Simulation summary

According to r2SCAN ΔSCF, an oxygen–scandium divacancy (VO–VSc) in bixbyite scandia (charge -3, on the Sc site with 6 O at 2.12 Å, atom: Sc with 5 O at 2.06 to 2.22 Å, 2.1 Å from the defect) (remark: such values missed their lab check, which had only other elements) has a ΔE_B(Sc 2p) relative to the same site in the perfect lattice of -2.38 eV, a Sc 2p core-level binding energy shift relative to the average over Sc sites in the perfect crystal of -2.41 eV, an initial-state term of ΔE_B(Sc 2p) (defective minus perfect crystal, same site) of -1.24 eV and a screening contribution to the Sc 2p binding-energy shift with respect to the corresponding site in the pristine crystal of -1.14 eV.

According to HSE06 ΔSCF on r2SCAN geometries, Sc on Ti's site next to Sc on Ti's site in tetragonal SrTiO3 in I4/mcm (charge 0, atom: Sc with 6 O at 2.02 to 2.09 Å, part of the defect) (remark: such values missed their lab check, which had only other elements) has a Sc 2p core-level binding energy shift relative to substitutional Sc on the Ti site in charge state -1 of 0.00 eV.

According to r2SCAN ΔSCF, the Sc-O pair (Sc_Si–O_i) in 4H-silicon carbide (4H polytype, charge -1, on the Si site with 4 C at 1.88 to 1.89 Å and the C site with 4 Si at 1.89 Å, atom: Sc with 1 O at 2.00 Å and 5 C at 2.12 to 2.90 Å, part of the defect) (remark: such values missed their lab check, which had only other elements) has a Sc 2p core-level binding energy shift relative to substitutional Sc on the Si site in charge state -1 of -0.30 eV, an initial-state term of ΔE_B(Sc 2p) (reference: Sc on the Si site, defect charge -1) of -0.31 eV and a final-state contribution to the Sc 2p core-level shift relative to Sc on the Si site in charge state -1 of 0.01 eV.

According to PBEsol ΔSCF on r2SCAN geometries, the Sc-Si pair (ScGa–SiGa) in wurtzite gallium(III) nitride (charge +1, atom: Sc with 4 N at 2.04 to 2.12 Å, part of the defect) (remark: such values missed their lab check, which had only other elements) has a Sc 2p core-level binding energy shift relative to substitutional Sc on the Ga site in charge state 0 of 0.54 eV.